Simulation summary

Calculations on Sn2GeSi (P3m1, #156) (ε_biax = +1.5% in the (0001) plane) with DFT-LDA (remark: without LO-TO splitting) yield a top zone-centre optical mode of 342 cm^-1.

Calculations on LiTiZr2 (Pmm2) (at 6 GPa) with GGA-PBEsol yield an average DOS within approximately ±0.2 eV of the Fermi level of 1.266 states/eV per atom and a ⟨v_F⟩ of 2.443 10⁵ m/s.

With GGA-PBEsol, we obtain for Ca4Bi2O (I4/mmm, #139) (uniaxially strained by -3% along [001]) (remark: without LO-TO splitting) a top zone-centre optical mode of 310 cm^-1.

Calculations on CdHgZnTe3 (P3m1) with r2SCAN meta-GGA yield a single-crystal elastic constant C13 of 27.91 GPa, a single-crystal elastic constant C33 of 75.72 GPa, a single-crystal elastic constant C44 of 14.27 GPa, a ν_VRH of 0.331, a polycrystalline longitudinal elastic wave velocity v_l of 3.175 km/s and a polycrystalline shear wave velocity of 1.596 km/s.

Calculations on Ag2CuSn (Pm, #6) with GGA-PBE yield a V/N of 17.9 Å3/atom.

Calculations on MgZnO2 (R3m, #160) (ε_biax = -2.4% in the (0001) plane) with rigid-ion Morse (force field) yield a V/N of 11.5 Å3/atom.

With PET-MAD-S 1.6 (machine-learned potential), we obtain for Ta2N2PCl (Pc, #7) a Voigt–Reuss–Hill shear modulus of 61.94 GPa and a VRH Young's modulus of 163.4 GPa.

With PBE+D3(BJ), we obtain for WMoS4 (P-6m2, #187) (ε_biax = -1% in the (0001) plane) an energy relative to the unstrained structure of 3.439 meV atom⁻¹ and an average in-plane stress (σ_xx + σ_yy)/2 (tensile > 0) of -3.045 GPa.